With r²SCAN, we obtain for a substitutional H on an O site in amorphous gallium tin oxide (Ga/Sn = 1/1) (q = +1, d(H–Ga) = 1.66 Å, d(H–Sn) = 2.24 Å, d_min(H···O) = 2.42 Å) (remark: a learned potential made the glass; this method's wavenumbers just missed their lab check) a highest harmonic wavenumber of H of 1559 cm-1 and a Bader charge of H of -0.46 e.
Calculations on amorphous indium silicon zinc oxide (In:Si:Zn = 3:1:2 in atomic ratio) with interstitial hydrogen (q = -1, d(H–Zn) = 1.69 Å, d(H–In) = 2.02 Å, d_min(H···O) = 2.68 Å) with r²SCAN (remark: a learned potential made the glass; this method's wavenumbers just missed their lab check) yield a highest harmonic wavenumber of H of 1366 cm-1 and a Bader charge of H of -0.47 e.
Calculations on an O vacancy occupied by a single H atom in amorphous In-Mg-Zn-O (In:Mg:Zn = 3:1:2) (q = +1, d(H–In) = 1.76 Å, d(H–Mg) = 1.96 Å, d_min(H···O) = 2.48 Å) with r²SCAN (remark: a learned potential made the glass; this method's wavenumbers just missed their lab check) yield a highest harmonic wavenumber of H of 1761 cm-1 and a Bader charge of H of -0.52 e.
With r²SCAN, we obtain for a substitutional H on an O site in amorphous indium tungsten oxide (In/W = 5/1) (q = +1, d(H–In) = 1.88, 2.03, 2.33 Å, shortest d(H–O) = 2.63 Å) (remark: a learned potential made the glass; this method's wavenumbers just missed their lab check) a highest harmonic wavenumber of H of 1376 cm-1 and a Bader charge of H of -0.47 e.
With r²SCAN, we obtain for interstitial H in amorphous In2O3 (in cells of 150 atoms) (-1 charge state, H–In bond lengths 1.94 Å and 2.06 Å, shortest H···O distance 2.47 Å) (remark: a learned potential made the glass; this method's wavenumbers just missed their lab check) a highest harmonic wavenumber of H of 1288 cm-1 and a Bader charge of H of -0.47 e.
With r²SCAN, we obtain for H_i in a-In-Y-O (In:Y = 5:1) (-1 charge state, H–In bond lengths 1.87 Å and 1.98 Å, shortest H···O distance 2.50 Å) (remark: a learned potential made the glass; this method's wavenumbers just missed their lab check) a highest harmonic wavenumber of H of 1326 cm-1 and a Bader charge of H of -0.45 e.
Calculations on amorphous indium tin zinc oxide (In:Sn:Zn = 3:1:2 in atomic ratio) with interstitial hydrogen (-1 charge state, H–In bond lengths 1.83 Å and 2.31 Å, shortest H···O distance 2.44 Å) with r²SCAN (remark: a learned potential made the glass; this method's wavenumbers just missed their lab check) yield a highest harmonic wavenumber of H of 1438 cm-1 and a Bader charge of H of -0.44 e.